With DFT (r2SCAN), we obtain for chalcopyrite BeSiN2 in I-42d (+1.5% biaxial strain in the (100) plane, other dimensions held) a theoretical minimum direct band gap of 4.232 eV. Calculations on CsKPdCl4 in Pmmm (-1.5% biaxial strain in the (001) plane) with hybrid DFT (HSE06) yield a theoretical minimum direct band gap of 3.215 eV.